Calculations on H interstitial defect in a low-density amorphous InGaZnO$_4$ network (5.53 g cm⁻³) (sample average) with HSE06 (relaxed in HSE06) (remark: a learned potential made the glass; the activation energy is too high, to judge by measurements) yield a migration energy for long-range transport measured from the global-minimum site, charge state +1 of 1.39 eV.